formula	space group	case	theory	remark	result
bare Mo(110)	-	one impact of a neutral 25 eV Ar atom, incident along the normal, on a line that passes 0.87 Å from Mo at the top and 0.84 Å from Mo 2.1 Å below the top, slab at 0 K, at the moment of the greatest force on the projectile	r²SCAN molecular dynamics	one trajectory, not a mean	force acting on the projectile 48.0 eV/Å; internuclear distance between the projectile and the closest Mo atom 1.60 Å; signed depth of the projectile from the uppermost host atom (positive downward) -1.19 Å; projectile kinetic energy 7.44 eV
4H-SiC	P63mc	vacancy of Si next to interstitial H, 4H polytype, charge -1, spin 1, on the hexagonal site of Si, about C3v symmetry, nucleus: C with 4 Si at 1.88 to 1.90 Å, 2.97 Å from the atom with the most spin, mean of 6 alike	HSE06	-	¹³C isotropic hyperfine parameter a_iso 6.24 MHz; ¹³C anisotropic hyperfine parameter b (A∥ = a + 2b) 2.06 MHz; N↑ − N↓ in the atom's Voronoi cell 0.036 electrons; l = 0 projected spin population in the atom's PAW sphere 0.002 electrons; l = 1 component of the spin population in the atom's PAW sphere 0.021 electrons
amorphous PdSi	-	melt-quenched	r²SCAN on PBEsol geometries	a learned potential made the glass	DOS at the Fermi level 0.31 states/(eV atom); energy above the Pnma crystal 0.186 eV/atom
the aqueous cleavage of the B-N bond of B(OH)2-NHBH2 (a cluster model of boron nitride) by H3PO4	-	3 further explicit waters, etchant at 1 mol/L, associative path	ωB97M-V/C-PCM//B3LYP-D4	this method missed its lab check	Gibbs free energy of the third intermediate (adduct) relative to the separated reactants at 25 °C 51.9 kJ mol⁻¹; G(TS4) − G(separated reactants) for B–N cleavage with H transfer at 25 °C 86.5 kJ mol⁻¹; Gibbs free energy of the product complex relative to the separated reactants at 25 °C 2.0 kJ mol⁻¹